DFT results

Compound & Symmetry & Method & Result & measured \\
\hline
cubic BeAlB & F-43m, #216 & DFT (r2SCAN) & formation energy -0.10 eV/atom & - \\
orthorhombic KTiO2F & Cmcm, #63 & r²SCAN+rVV10 & crystallographic density Dx 3.47 g cm⁻³; cohesive energy Ec 5.66 eV/atom & KTiO2F (cubic perovskite, Pm-3m): density = 3.68 g/cm³ (X-ray density) \\